| crystal | space group | system | method | remark | result |
|---|---|---|---|---|---|
| In2Ga3Al3As8 | P3m1 | - | r²SCAN | - | volume 24 Å³ per atom |
| rhombohedral S | R-3 | at 8 GPa | HSE06+D3 | - | calculated minimum direct energy gap 2.734 eV |
| Sc4As2PSe | P4/mmm | - | LDA | - | volume 19 Å³ per atom |
| Ti3Te4 | R-3 | - | HSE06 | doubtful: the cell isn't fully relaxed | volume 28 Å³ per atom |
| CuGaSiSe4 | Ama2 | - | r²SCAN | - | energy difference ΔE with respect to the I-4 ordered configuration 50.27 meV per atom |
| ZrSnSe2Te2 | P-3m1 | (0001) in-plane biaxial strain of +1.5% | HSE06+D3(BJ) | - | mean density of states in a window of roughly ±0.2 eV centred on E_F 0.127 states/eV per atom |
| Zr3Mo3Ge2Si | P-62m | - | r²SCAN+rVV10 | - | volume 17 Å³ per atom |
| CB4Cl6O | R3m | - | r²SCAN+D3(BJ) | doubtful | CBM effective mass 2.28 m_0 |